{"compound": "(110) surface of molybdenum with a 2×1 superstructure of oxygen in threefold hollows at half-monolayer coverage", "system": "surface O atom (bonded to 3 Mo, and to Mo of the adsorbate; level with the adsorbate-free surface's top heavy atom; one of 2 alike) beside reacted MoOCl4 (split into Cl3MoO (on Mo and O) and Cl (on Mo)), areal coverage of 0.89 per square nanometer", "method": "PBEsol ΔSCF on r2SCAN+rVV10 geometries", "remark": "its lab check passed, but had no case like this; other products may be lower", "O 1s core-level binding energy (CLBE, Fermi-level reference, aligned to one measured peak) [eV]": 530.67}
{"compound": "silicon-rich hydrogenated amorphous silicon nitride (SiN:H) with 13% H (modelled as Si52N56H16)", "system": "reaction Si-Si + HF → Si-F + H-Si of one molecule with one Si-Si bond, at one 2.41 Å bond picked as typical, with the attacked Si bonded to 1 H, 2 N and 1 Si, and the leaving Si to 3 N and 1 Si at angles of 107°, 110° and 111° to the bond", "method": "PBE0-D3(BJ) on r2SCAN+rVV10 geometries", "remark": "the same calculation in r2SCAN+rVV10 missed its lab check on reaction energies; the glass is a bond-switching model", "reaction energy ΔE referenced to the isolated molecule and the bare glass, negative if favorable [eV]": -0.92}
{"compound": "a-HfO₂ with an OH site density of 6.7 sites/nm²", "system": "tetrakis(tert-butoxo)hafnium adsorbed on a full inhibitor layer of acetylacetone (enol) (bound by Hacac + OH* → C5H7O2* + H2O; 3.3 per nm²), less one molecule per cell,, 1.19 nm² supercell", "method": "optB88-vdW//r2SCAN+rVV10", "remark": "not checked against measurements; crowded by its periodic images; one patch of a glass that a learned potential made", "E_ads of the molecule (negative = bound) [eV]": -1.29}
{"compound": "wurtzite GaN", "space_group": "P6₃mc, No. 186", "system": "Coᵢ center, charge +2, spin 3/2, about C3v symmetry, nucleus: Ga with 4 N at 1.93 to 2.00 Å, 4.04 Å from the atom with the most spin, mean of 3 alike", "method": "PBEsol on HSE06 geometries", "remark": "the isotropic part lacks core polarization", "A_iso(⁶⁹Ga) [MHz]": 8.63, "dipolar hyperfine coupling T(⁶⁹Ga) (A∥ = A_iso + 2T) [MHz]": 1.29}
{"compound": "(101) face of alpha-cristobalite SiO₂ with 2.4 O-bound trimethylsilyl groups and 2.4 OH groups per square nanometre", "system": "O atom (in a molecule with no bond to the surface; bonded to C; accepting an H bond from O) of intact adsorbed acetic acid, areal coverage of 0.61 per square nanometer", "method": "r2SCAN on r2SCAN+rVV10 geometries", "remark": "one of several forms of this termination; at best metastable, as a reacted form is lower", "Q_Bader of O (ground state) [e]": -1.23, "Bader atomic charge q(O) in the core-hole final state, hole charge counted [e]": -0.70, "extra electrons in the adsorbate's Bader volumes with the core hole relative to the ground state (overestimate of charge transfer)": 0.10}
{"compound": "two-HF pathway for W–O cleavage in the WO₂(OH)-OWO₂OH model of WO₃ in aqueous solution", "system": "3 extra explicit H2O, [preassociated etchant] = 1 M, via initial coordination of the entering group to the metal", "method": "ωB97M-V/SMD//B3LYP-D4", "remark": "this method missed its lab check; no saddle was found, so a constrained structure stands in for it; includes the metal's uptake of water; the metal may hold too few waters; forms with a further bridge, which can be much lower, were left out", "electronic energy of the tungsten–oxygen bond cleavage transition state (TS3) referenced to the infinitely separated reactants [kJ/mol]": -76.9}
{"compound": "amorphous In-Zn oxide (In:Zn = 1:3)", "system": "In atom (bonded to 5 O; 3.58 Å from the defect) at an O vacancy holding one H (charge -1; as H on metal; the missing O was bonded to 1 In and 3 Zn; nearest metals Zn at 1.5 Å, Zn at 1.7 Å, Zn at 1.8 Å, Zn at 2.6 Å and Zn at 2.9 Å)", "method": "DFT-r2SCAN", "remark": "not checked against measurements; a learned potential made the glass; metals trap two of the electrons, and in HSE06 such forms are almost never as stable as charge +1; without the cell's charged background, about 0.2 eV higher per unit of positive charge; with the core hole its sign may differ", "In 1s XPS binding energy shift (initial-state approximation) referenced to the mean of all In sites in the defect-free film [eV]": 0.23, "initial-state chemical shift of the In 1s XPS binding energy from the same atom's defect-free value [eV]": 0.04}
{"compound": "the aqueous cleavage of the Si-O bond of Si(OH)3-OSiH3 (a cluster model of SiO2) by water (helped by H2SO4)", "system": "3 further explicit waters, etchant at 1 mol/L, its parts already together, associative path", "method": "LC-ωPBE-D3(BJ)/SMD//B3LYP-D4", "remark": "this method missed its lab check; the change with temperature is unreliable", "log10 k (Eyring, per bond, k in s⁻¹, 80 °C, 1 M preassociated etchant)": 0.2, "log10 k (Eyring, per bond, k in s⁻¹, 160 °C, 1 M preassociated etchant)": 0.7}
{"compound": "cubic Si", "space_group": "Fd3̄m, No. 227", "system": "substitutional Pt on the Si site at the 30° Shockley partial dislocation, Burgers vector 1/6⟨112⟩, line along ⟨110⟩, glide plane (111), core structure: glide set, with its core atoms paired along the line, one defect per 15.4 Å of line", "method": "HSE06 on r2SCAN geometries", "remark": "the same calculation in r2SCAN missed its lab check", "segregation energy to the dislocation with E_F at VBM + 0.16 eV, sign chosen so that positive means attraction [eV]": 0.97, "segregation energy to the dislocation with E_F at VBM + 1.11 eV, sign chosen so that positive means attraction [eV]": 1.41}
{"compound": "clean (100)-oriented tungsten surface", "system": "one impact of a neutral 8 eV He atom, projectile launched perpendicular to the surface, aimed to miss top-layer tungsten by 1.45 Å and tungsten 1.5 Å deep by 1.35 Å, 0 K substrate, depths taken from the highest host atom, negative above it", "method": "r2SCAN molecular dynamics", "remark": "one trajectory, not a mean", "kinetic energy (KE) of the bombarding particle after 18.9 fs [eV]": 3.64, "kinetic energy (KE) of the bombarding particle after 24.3 fs [eV]": 2.06, "kinetic energy (KE) of the bombarding particle after 56.8 fs [eV]": 0.14, "kinetic energy (KE) of the bombarding particle after 87.4 fs [eV]": 2.70, "kinetic energy (KE) of the bombarding particle after 102.3 fs [eV]": 4.16, "kinetic energy (KE) of the bombarding particle after 111.4 fs [eV]": 4.25}
{"compound": "amorphous indium gallium zinc oxide with an atomic ratio of In:Ga:Zn = 1:1:2", "system": "Ga atom (neighbours O at 1.87, 1.95, 1.95 and 1.98 Å; H at 1.72 Å; nearest metal Zn at 2.90 Å; 1.72 Å from the defect) at interstitial H (charge -1; as H on metal; nearest metals Ga at 1.7 Å, In at 1.9 Å, Zn at 2.7 Å, In at 3.1 Å and Zn at 3.2 Å)", "method": "DFT-r2SCAN", "remark": "such values missed their lab check; a learned potential made the glass; usually not the lowest form at this charge", "nuclear quadrupole coupling constant C_Q of ⁷¹Ga [MHz]": 16.4, "asymmetry parameter η of the electric field gradient tensor": 0.46}
{"compound": "Hf₀.₅Zr₀.₅O₂:Ti (Pca2₁, Ti on 12.5% of cation sites)", "system": "(001)-oriented film at +2% biaxial strain, single Hf₁₄Zr₁₄Ti₄O₆₄ special quasirandom structure", "method": "r2SCAN+rVV10", "remark": "not checked against measurements", "a-axis length [Å]": 5.340, "b-axis lattice parameter [Å]": 5.096, "unit-cell edge c [Å]": 4.995}
{"compound": "2H-WSe₂", "system": "Ti_W center", "method": "DD-RSH-CAM", "nearest-neighbour distance d_NN of Ti (neighbour: Se), charge 0 [Å]": 2.51, "displacement of Ti from the lattice site in charge state 0 [Å]": 0.01, "nearest-neighbour distance d_NN of Ti (neighbour: Se), charge -1 [Å]": 2.51, "displacement of Ti from the lattice site in charge state -1 [Å]": 0.01}
{"compound": "amorphous In-Ga-Zn oxide (In:Ga:Zn = 4:2:3)", "system": "O atom (bonded to 2 In and 1 Zn at 1.89 to 2.10 Å), defect-free, quenched sample 1", "method": "LAK on r2SCAN geometries", "remark": "such values missed their lab check; a learned potential made the glass", "¹⁷O C_Q [MHz]": 5.80}
{"compound": "cubic C", "space_group": "Fd3̄m, No. 227", "system": "Hᵢ center, charge 0, spin 1/2, about D3d symmetry, nucleus: H with 2 C at 1.13 Å, part of the defect, 1.13 Å from the atom with the most spin", "method": "DFT-HSE06", "isotropic hyperfine constant a of the ¹H nucleus [MHz]": -119, "axial component b of the ¹H hyperfine tensor (with A∥ = a + 2b) [MHz]": 78.7, "spin density integrated over the atom's Voronoi cell [electrons]": 0.113, "s-orbital spin population in the atom's PAW sphere [electrons]": -0.023, "PAW-sphere p spin population of the atom [electrons]": 0.063}
{"compound": "EtI adsorbed on TiN(111), with a full layer of NH in the places of the next N", "system": "molecular adsorption, coverage 1.08 nm⁻²", "method": "r2SCAN+rVV10", "remark": "an idealized termination", "minimum nonbonded I(ads)···H(surf) distance [Å]": 3.02, "largest I-C bond length change upon adsorption [Å]": 0.008, "largest C-H bond length change upon adsorption [Å]": 0.002, "maximum change in C–C bond length upon adsorption [Å]": 0.000}
{"compound": "bare (0001)-oriented cobalt surface", "system": "ordered monolayer of the carboxylic acid C13H26O2 (R-COOH → RCOO* + ½ H2, R = dodecyl), grafting density 5.44 molecules/nm², 2 per simulation cell", "method": "r2SCAN+rVV10 on rev-vdW-DF2 geometries", "remark": "not checked against measurements; uncertain by about 0.2 μB", "adsorption-induced change in the spin magnetic moment of the ferromagnetic slab [μB per molecule]": 0.2}
{"compound": "a-InGaZnO₄ cooled at a rate of 3 × 10¹² K/s", "system": "O atom (bonded to 2 In and 1 Zn; 3.59 Å from the defect) at an O vacancy (charge 0; the missing O was bonded to 2 In and 1 Zn; nearest metals In at 1.8 Å, In at 1.9 Å, Zn at 2.0 Å, Ga at 3.0 Å and Zn at 3.4 Å)", "method": "DFT-r2SCAN", "remark": "not checked against measurements; a learned potential made the glass; with the core hole its sign may differ", "O 1s XPS binding energy shift (initial-state approximation) referenced to the mean of all O sites in the defect-free film [eV]": -0.55, "initial-state chemical shift of the O 1s XPS binding energy from the same atom's defect-free value [eV]": -0.41}
{"compound": "gas-phase electron-impact dissociative ionization AuBr₃ + e⁻ → Br⁺ + AuBr₂ + 2e⁻", "method": "B2GP-PLYP-D3(BJ)//ωB97X-D3(BJ)", "remark": "not checked against measurements; includes a large, rough spin-orbit shift", "thermochemical threshold at 0 K [eV]": 12.63}
{"compound": "α-Al₂O₃", "system": "Ca_Al center, lowest-energy structure taken separately for each charge", "method": "DFT-r2SCAN", "remark": "not checked against measurements", "relaxation volume of the defect with charge +1, electron chemical potential at the VBM [Å³]": 13.0, "relaxation volume of the defect with charge +1, electron chemical potential at the CBM [Å³]": 21.0}
{"compound": "Al-doped HfO2/SiO2 on Si(001)", "system": "Si atom (bonded to 1 H at 1.48 Å, 1 O at 1.64 Å and 2 Si at 2.33 Å; 0.6 Å into the Si from the Si/SiO2 interface at the channel's upper face) in a stack", "method": "PBEsol ΔSCF on HSE06 geometries", "remark": "atoms' shifts narrowly missed their lab check; one small model of the interface; the frozen core made Si's shifts 12% too large in test molecules", "Si 2p XPS peak shift towards higher binding energy from the average position inside the elemental silicon [eV]": 0.80, "initial-state component of the Si 2p chemical shift from the mean peak position inside the silicon [eV]": 0.17, "Si 2p final-state shift vs. the mean BE inside the Si layer [eV]": 0.63}
{"compound": "the reaction CF3C(O)CC(CF3)O* → CF2C(O)CC(CF3)O* + F* on Cu(111)", "method": "harmonic transition-state theory on optB88-vdW//rev-vdW-DF2", "remark": "the same calculation in rev-vdW-DF2 missed its lab check on barriers", "log₁₀ of the forward rate constant k_f (s⁻¹) at 200 °C": 3.9, "log₁₀ of the forward rate constant k_f (s⁻¹) at 300 °C": 5.5, "log₁₀ of the forward rate constant k_f (s⁻¹) at 400 °C": 6.7, "log₁₀(k_−1/s⁻¹), reverse step, per site with θ = 1 for each reacting adsorbate, T = 300 °C": 9.6}
{"compound": "antipolar orthorhombic (Pbca) ZrO2", "system": "clamped to the polar phase's (001) plane at -1% biaxial strain, in its own lowest orientation", "method": "r2SCAN+rVV10", "remark": "not checked against measurements", "shortest pseudocubic lattice parameter [Å]": 5.010, "intermediate pseudo-cubic cell parameter [Å]": 5.107, "long-axis lattice parameter of the pseudocubic cell [Å]": 5.218}
{"compound": "the aqueous cleavage of the Hf-O bond of Hf(OH)3-OSi(OH)3 (a cluster model of a silicate of Hf) by acid hydrolysis with H3O⁺", "system": "3 further explicit waters, etchant at 1 mol/L, hydrolysis", "method": "r2SCAN-D4/SMD//B3LYP-D4", "remark": "this method missed its lab check; the metal has fewer neighbors than in many solids, so may react far more easily than its film; the metal may hold too few waters; ωB97M-V's barriers on metals are below measured ones; forms with a further bridge, which can be much lower, were left out", "largest free energy barrier at 25 °C measured from the reactants or any preceding minimum [kJ/mol]": 59.3, "base-10 logarithm of the per-bond Eyring rate in s⁻¹ at 25 °C and an etchant concentration of 1 mol L⁻¹": 2.4}